DFT results

| crystal | symmetry | case | theory | remark | result |
|---|---|---|---|---|---|
| Al3RhMg2 | R-3m, no. 166 | Au at the Rh position, 1-in-4 replacement | PBEsol | doubtful | substitutional energy 1.20 eV |
| BiInNa2I6 | R3, no. 146 | Si at the Bi position, 1-in-4 replacement | SCAN+rVV10 | doubtful: it includes the strain energy of another functional's geometry | substitutional energy 1.42 eV |
| KCNSe | Pbcm | (010) surface, 13.4 Å film | HSE06@PBE | - | ionization potential (IP) 6.21 eV |
| Zn3Hg2Se3Te2 | R3m, no. 160 | - | MACE-MPA-0 (machine-learned potential) | - | lowest optical phonon frequency at Γ (imaginary shown as negative) 20.32 1/cm |